Simulation summary

compound & system & functional & remark & per-cell infrared absorption intensity for light polarized normal to the surface [km/mol] \\
\hline
(2×1)-reconstructed Si(100) surface with each dimer capped by one NH2 and one H and all NH2 on the same side of the row & band of the N-H stretch of weakly hydrogen-bonded NH bonded to Mo and Si (one mode per cell) at the reacting site after the step N-H* + MoO2Cl2 → N-MoO2Cl* + HCl, 1.2 nm² cell & r²SCAN+rVV10 & not checked against measurements; this method's intensities are noisy on Si and Ge, and weak ones by twofold or more; the product may have lower forms & 7.9 \\